Simulation summary

PBE+D3(BJ) gives Ga2S2Se (P-3m1) (under an applied pressure of 2 GPa) an average volume per atom of 21.6 Å³/atom.
DFT-LDA gives a sheet of Ge2P2Te (-2.4% biaxial strain in its plane) a work function Φ of 5.03 eV.
r2SCAN meta-GGA gives Bi2RuFeO6 (C2/m) (at 1.5 GPa) an average volume per atom of 12.6 Å³/atom.
PET-OMat-S (machine-learned potential) predicts that TiNiGeV (Pmn21) has a formation enthalpy of -0.32 eV per atom.
PBE+U predicts that Sr4Fe2O7 (Cmce) has a largest on-site spin moment of 4.140 Bohr magnetons.
Stillinger-Weber (force field) predicts that ordered ZnSe0.5Te0.5 (P3m1) has a stiffness matrix element C44 of 28.31 GPa, a Poisson's ratio from the Hill-averaged bulk and shear moduli of 0.316, a polycrystalline longitudinal elastic wave velocity vl of 4.724 km/s, a transverse elastic wave velocity in the polycrystal of 2.449 km/s and a ΘD (elastic) of 276.7 K.
SevenNet-l3i5 (machine-learned potential) predicts that Hf2GeSiO8 (C2/m) has a min. optical phonon freq. at Γ (imag. as negative) of 80.77 cm-1.
WC gives FePt2Ni (P4/mmm) an average volume per atom of 13.2 Å³/atom.